First-principles data

At the transition-state theory on optB88-vdW//r2SCAN+rVV10 level, the reaction O-H* + CoCp2 → O-Co(C5H5)* + CpH (CoCp2 = bis(cyclopentadienyl)cobalt) on methylated a-SiO2 (SiOCH model) with 2.8 Si-CH3 and 1.4 OH per nm² (1.45 nm² periodic slab, gas held at 10 Pa) (remark: r2SCAN+rVV10 missed its lab check on sticking probabilities; a spin crossing wasn't calculated; one patch of a glass that a learned potential made; the slab may have a lower form) shows an activation energy for reaction out of the adsorbed state from the Arrhenius equation at 250 °C of 1.07 eV, a common logarithm of the forward reaction rate coefficient (per second, from the adsorbed state) at 250 °C of 2.6, a log10(k_rev/s⁻¹) at 250 °C of 6.1 and a log10 of the probability of reaction per gas-surface collision at 250 °C of -9.6.